At the PET-MAD-S 1.6 (machine-learned potential) level, Cd2 Pb1 S3 in Imm2 shows an E$_{form}$ of -0.7 eV atom⁻¹.
At the HSE06@PBE level, Al2 As3 Ga1 in P3m1 shows a calculated width of the largest electronic gap close to E$_F$ of 1.919 eV and a calculated gap between the highest occupied and lowest unoccupied levels of 1.919 eV.
At the r2SCAN level, Hf2 N4 Ti1 Zr1 in C2/m shows an a-axis length of 10.49 angstrom, a lattice parameter b of 3.174 angstrom, a c-axis lattice parameter of 5.496 angstrom, a volumetric mass density of 10.17 g/cm^3, an average nearest-neighbor distance of 2.209 angstrom and a conventional-cell β of 99.96 °.
According to PBE, a (11$\bar{2}$0) slab of Al4 As1 P3 in R3m (slab thickness = 5.9 Å) has an average nearest-neighbor distance of 2.368 angstrom, a height difference between the highest and lowest nuclei in the film of 4.553 angstrom and a shortest interatomic distance of 2.332 angstrom.
At the revTPSS level, Ge1 Mn4 Ru2 Si1 in P$\bar{4}$m2 (remark: doubtful) shows a net magnetic moment μ of 0.5 Bohr magnetons per atom.
At the PBEsol level, BaPbLaPO6 in F-43m (remark: doubtful) shows an electron effective mass m* of 0.48 m_0.
At the PBEsol level, a substitutional Sc impurity at the Hf site in C15 HfZn$_2$ (1 out of 8) shows a density of electronic states g(E) within roughly 0.4 eV on either side of the Fermi level of 0.892 states/eV per atom.
According to PET-OMat-S (machine-learned potential), a (100) slab of titanium monosilicide in Cmmm (slab thickness = 5.4 Å) has a surface energy σ of 1.6 J m-2.
According to PBE, Ge1 Si2 in C2/m has an a-axis length of 13.04 angstrom, a lattice parameter b of 3.938 angstrom, a c-axis lattice parameter of 5.562 angstrom, a volumetric mass density of 3.311 g/cm^3, an average nearest-neighbor distance of 2.386 angstrom and a conventional-cell β of 115.2 °.
According to PBEsol, a substitutional O impurity at the F site in potassium hexafluoroplatinate in P$\bar{3}$m1 (16.7% O-doped) (remark: doubtful) has an a-axis length of 5.733 angstrom, a c-axis lattice parameter of 4.576 angstrom, an avg. dopant–NN distance of 1.845 angstrom and a lattice volume change on a per-atom basis of 1.405 %.
At the r²SCAN+D3(BJ) level, a (010) slab of orthorhombic calcium dichloride in Pnnm (slab thickness = 16.2 Å) shows an electron affinity (EA) of 2.3 eV.
According to revTPSS, Na3As-type trisodium antimonide (remark: doubtful: it includes the strain energy of another functional's geometry) has an E$_{form}$ of -0.5 eV atom⁻¹. Measurements on it find a formation enthalpy of -47.2 kcal/mol (Na3Bi type, 298 K).
According to PBEsol, a two-dimensional (2D) nanosheet of Br4 Co1 Zn1 has a net magnetic moment μ of 0.5 Bohr magnetons per atom.
At the LDA level, a (100) slab of alpha-copper(II) metavanadate in P$\bar{1}$ (slab thickness = 10.0 Å) (remark: doubtful) shows a maximum site-projected spin moment of 0.228 Bohr magnetons.
At the SevenNet-l3i5 (machine-learned potential) level, Ge1 N4 Si1 Sn1 in P2$_1$/m shows a bulk modulus B of 161 GPa.
According to PBE, a (11$\bar{2}$0) slab of C2 Si1 Zr1 in P6$_3$mc (slab thickness = 4.9 Å) has a work function Φ of 3.2 eV.